Computed values

rutile (titania), O self-interstitial
functional: HSE06
remark: further charges may be stable
(2−/0) defect level above the top of the valence band: 1.94 eV
(2−/0) defect level below the bottom of the conduction band: 1.46 eV

C1 F1 La1 N2 in Cmcm, #63, missing La atom
functional: HSE06
(1−/1+) defect level above the top of the valence band: 0.68 eV
(1−/1+) defect level below the bottom of the conduction band: 3.27 eV
(3−/1−) defect level above the top of the valence band: 1.07 eV
(3−/1−) defect level below the bottom of the conduction band: 2.89 eV